DFT results

Within DFT-HSE06, fluorine substituting for oxygen in amorphous gallium zinc oxide with Ga:Zn = 5:1 (11 sites averaged, 3 Ga about the substituted O) (remark: a learned potential made the glass; not checked against measurements) is found to have a (1+/1-) defect level below the bottom of the conduction band of -0.04 eV. oxygen interstitial (O_i) in amorphous In-Zn oxide with In:Zn = 5:1 (site where the defect resides as a peroxide in charge state 0, first O coordinated by Zn (2.02 Å), Zn (2.04 Å), In (2.26 Å), second O by In (2.14 Å), In (2.15 Å)) was studied in DD-PBE0 (remark: a learned potential made the glass; not checked against measurements, and a related check on crystals missed; one site in one model; includes a lasting rearrangement of the glass), where its (0/2-) defect level below the bottom of the conduction band equals 0.80 eV and its (0/2-) defect level above the top of the valence band equals 1.74 eV. Within DFT-r2SCAN, an interstitially incorporated O2 molecule in amorphous indium-gallium oxide (In:Ga molar ratio of 3:1) (at a void-edge site hosting molecular O2 (S = 1) at q = 0, neither O coordinated to a metal) (remark: a learned potential made the glass; not checked against measurements, and a related check on crystals missed; one site in one model) is found to have a (0/2-) defect level below the bottom of the conduction band of 0.16 eV, a (0/1-) defect level below the bottom of the conduction band of 0.20 eV and a (1-/2-) defect level below the bottom of the conduction band of 0.12 eV. Within DFT-r2SCAN, hydrogen interstitial (H_i) in a-In-Sn-Zn-O with In:Sn:Zn = 3:1:2 (structure 2, 145 atoms per cell) (remark: a learned potential made the glass; not checked against measurements; the RPA puts such levels lower in energy) is found to have a thermodynamic transition level (+1/-1) below EC (most favorable site per charge state, only hydride configurations at q = -1) of -1.30 eV and a defect level +1/-1 below EC (positive = below the CBM), with each charge state at its minimum-energy site of -0.91 eV. Within DFT-r2SCAN, substitutional F at the O site in a-InGaZnO with In:Ga:Zn = 3:1:1 (site: O, original coordination: 4 In (2.10, 2.18, 2.23, 2.40 Å)) (remark: a learned potential made the glass; not checked against measurements; one site in one model; one of its charges may have a lower form; in a larger cell the conduction band may take its electrons; includes a lasting rearrangement of the glass) is found to have a (1+/1-) defect level below the bottom of the conduction band of -1.55 eV. Within DFT-HSE06, V_O in amorphous In-Ga-Zn-O (In:Ga:Zn = 3:2:1 at. ratio) (averaged over 4 O sites, each coordinated by 2 In, 1 Ga and 1 Zn) (remark: a learned potential made the glass; not checked against measurements; the RPA puts such levels lower in energy; some of its traps are shallow in r2SCAN, and may ionise in a larger cell; at some sites another trap is over 1 eV lower) is found to have a (2+/0) defect level below the bottom of the conduction band of -0.37 eV. hydrogen interstitial (H_i) in amorphous Sn-Zn oxide with Sn:Zn = 1:1 (structure 6, 155 atoms per cell) was studied in HISS (remark: a learned potential made the glass; not checked against measurements), where its thermodynamic transition level (+1/-1) below EC (most favorable site per charge state, only hydride configurations at q = -1) equals -0.68 eV and its defect level +1/-1 below EC (positive = below the CBM), with each charge state at its minimum-energy site equals -0.64 eV. Within DFT-HSE06, interstitial O in amorphous InGaZnO4 of low density (5.53 g/cm³) (at a site where it rests at charge 0 as a peroxide ion, with O bonded to Ga at 1.86 Å, and O bonded to Zn at 2.12 Å, Zn at 2.14 Å, In at 2.22 Å) (remark: a learned potential made the glass; not checked against measurements, and a related check on crystals missed; a single hole may be bound too weakly; one site in one model) is found to have a (0/1-) defect level below the bottom of the conduction band of 0.76 eV and an acceptor ionization energy (0/1-) of 1.85 eV.